Calculated properties

When interstitial P in the Ru(10-10) subsurface (1.4 P atoms/nm², lowest-energy site 2.15–4.3 Å below the surface) is calculated with rev-vdW-DF2 (remark: metastable, as a structure with a displaced host atom lies over 1 eV lower), the smallest of the three phosphorus vibration frequencies in the rigid-lattice approximation is 380 cm-1, the P vibrational frequency (second highest of three modes, frozen lattice) is 475 cm-1 and the highest of the three P normal-mode frequencies in a rigid host is 532 cm-1.

We ran rev-vdW-DF2 on P at the transition state for diffusion into the Si-terminated tetragonal MoSi2(112) surface (1.2 P atoms per nm², between the lowest-energy site up to 2.15 Å below the surface and the lowest-energy site 2.15–4.3 Å below it) (remark: the saddle leads to a state with a displaced host atom) and found that its P local-mode frequency, lower of two normal to the migration path, host frozen is 272 cm-1 and its higher frequency of the two P modes orthogonal to the reaction coordinate in a rigid host is 345 cm-1.